Computed values

With r2SCAN with HSE06 band edges, we obtain for As on the Si site in CdSiAsP (space group Cc) a (+1/0) charge transition level above the VBM of 1.15 eV, a (+1/0) charge transition level below the CBM of 0.67 eV, a (0/-1) charge transition level above the VBM of 1.49 eV and a (0/-1) charge transition level below the CBM of 0.33 eV.
Calculations on a vacant O site in Ca4Ta2O9 (space group P21/c) (reduced coordinates (0.2, 0.7, 0.63), position 4e) with r2SCAN with HSE06 band edges yield a (+2/+1) charge transition level above the VBM of 3.77 eV, a (+2/+1) charge transition level below the CBM of 1.81 eV, a (+1/0) charge transition level above the VBM of 4.49 eV, a (+1/0) charge transition level below the CBM of 1.09 eV, a (0/-1) charge transition level above the VBM of 5.22 eV and a (0/-1) charge transition level below the CBM of 0.36 eV.
With r2SCAN with HSE06 band edges, we obtain for N vacancy in In3GaN4 (space group Cm) (site 2a at 0.43 0 0.1) (remark: further charges may be stable) a (+1/0) charge transition level above the VBM of 1.00 eV and a (+1/0) charge transition level below the CBM of 0.01 eV.
Calculations on O-site F in Sr2CaO3 (space group P-3m1) (Wyckoff position 2d (1/3, 2/3, 0.85)) with HSE06 yield a (+1/0) charge transition level above the VBM of 4.84 eV and a (+1/0) charge transition level below the CBM of 0.03 eV.